## CrScF₅ (#71)
RPBE results
remark: doubtful: the gap is so narrow that the bands may be inverted
average electron effective mass: 1.76 m0

## SrPd₂P₂ (#139)
DFT-PBEsol results
average DOS within approximately ±0.2 eV of the Fermi level: 0.367 states/eV per atom

## SnGeBi₄Se₈, nanosheet, strained +2.4% along both in-plane axes
DFT-PBEsol results
energy difference ΔE with respect to the unstrained lattice: 7.884 meV/atom
avg. in-plane σ_2D (tension > 0): 2.534 N/m

## InGa₂AlO₆ (#8), at a pressure of 9 GPa
DFT-PBE results
length of lattice vector a: 11.04 Å
lattice constant b: 3.031 Å
lattice parameter c: 6.488 Å
ρ: 6.000 g/cm^3
mean nearest-neighbour distance: 1.901 Å
shortest O nearest-neighbour distance: 1.804 Å